Crystal, Symmetry, Case, Functional, Remark, ⁴⁷Ti principal hyperfine coupling constant (smallest in magnitude) [MHz], ⁴⁷Ti hyperfine matrix eigenvalue with the second-largest absolute value [MHz], Largest-magnitude principal value of the ⁴⁷Ti hyperfine tensor [MHz], a_iso^core(⁴⁷Ti) [MHz]
zinc-blende gallium monophosphide, -, "Ti incorporated on the Ga sublattice (TiGa), charge 0, spin 1/2, about D2 symmetry, nucleus: Ti with 4 P at 2.42 to 2.43 Å, part of the defect and with the most spin", DFT-HSE06, "transition-metal guests' couplings missed their lab check; much of the isotropic part may be the PAW potential's error; the orbital term is left out, and may be large", 5.49, 18.1, 52.0, 52.4
MgO, Fm-3m, "Ti on Mg's site next to a vacancy of O, charge -1, spin 3/2, about C4v symmetry, nucleus: Ti with 5 O at 2.23 to 2.36 Å, part of the defect and with the most spin", DFT-HSE06, "transition-metal guests' couplings missed their lab check; much of the isotropic part may be the PAW potential's error; the orbital term is left out, and may be large", 17.8, 17.8, 21.3, 36.8
monoclinic hafnium(IV) oxide, -, "N incorporated on the O sublattice next to Ti incorporated on the Hf sublattice (NO–TiHf), charge +2, spin 1/2, on the O site with 3 Hf at a mean 2.08 Å, about C1 symmetry, nucleus: Ti with 6 O at 1.92 to 2.26 Å and 1 N at 2.01 Å, part of the defect, 2.01 Å from the atom with the most spin", DFT-HSE06, "transition-metal guests' couplings missed their lab check; much of the isotropic part may be the PAW potential's error; the orbital term is left out, and may be large", 0.30, 1.38, 1.94, -2.40
tetragonal SrTiO3, I4/mcm, "Cd on Ti's site, charge -1, spin 1/2, about C1 symmetry, nucleus: Ti with 6 O at 1.87 to 2.05 Å, 2.02 Å from the atom with the most spin", DFT-HSE06, this charge is never the stable one; some of the distortion may be the host's own, 4.32, 4.33, 4.87, -1.55
cubic diindium trioxide, -, "C incorporated on the O sublattice next to Ti incorporated on the In sublattice (CO–TiIn), charge +2, spin 1/2, on the In site with 6 O at a mean 2.19 Å, about C1 symmetry, nucleus: Ti with 5 O at 1.97 to 2.07 Å and 1 C at 1.99 Å, part of the defect, 1.99 Å from the atom with the most spin", DFT-HSE06, transition-metal guests' couplings missed their lab check, 1.25, 2.80, 5.04, -0.41